SrNbIr2Al in I-4m2 was studied in BLYP, where its D(E) averaged from about 0.4 eV below to about 0.4 eV above EF equals 0.811 states/eV per atom.
Fe2CoNi4 in R3m was studied in PET-OMat-S (machine-learned potential), where its ΔEf equals 0.00 eV atom⁻¹.